- MgFrP (P4/nmm, no. 129): r2SCAN+rVV10 energy of formation -0.77 eV per atom
- C10H14N4O4S (Fdd2, no. 43): r2SCAN+rVV10 energy of formation -0.37 eV per atom
- Ir3MgY2Si4 (P-4m2, no. 115): DFT-r2SCAN energy of formation -0.94 eV per atom
- SiS2O8 (C2/m, no. 12): r2SCAN+rVV10 energy of formation -1.62 eV per atom
- AlNi4Ca2Si3 (P-4m2, no. 115): DFT-r2SCAN energy of formation -0.60 eV per atom
- SnInP14 (Pnma, no. 62): DFT-r2SCAN energy of formation -0.02 eV per atom
- GaZnCuPd (F-43m, no. 216): DFT-r2SCAN energy of formation -0.34 eV per atom
- VCuAgO4 (Pnma, no. 62): r2SCAN+U energy of formation -1.47 eV per atom
- CaCu5-type Fe5Gd (P6/mmm, no. 191): DFT-r2SCAN energy of formation 0.00 eV per atom
- TaV4W5 (P4/mmm): DFT-r2SCAN energy of formation -0.06 eV per atom
- C6H16CdN2O11 (C2/c, no. 15): r2SCAN+rVV10 energy of formation -0.87 eV per atom
- Zr6Cu7Zn16 (Fm-3m): DFT-r2SCAN energy of formation -0.28 eV per atom
- Cu2Pt8Pd (C2/m, no. 12): DFT-r2SCAN energy of formation -0.09 eV per atom
- Sn3Au3K (Pmmn, no. 59): DFT-r2SCAN energy of formation -0.27 eV per atom
- V12Zn6MgO24 (P1, no. 1): r2SCAN+U energy of formation -2.28 eV per atom
- RhFeCuS4 (P4122, no. 91): DFT-r2SCAN energy of formation -0.52 eV per atom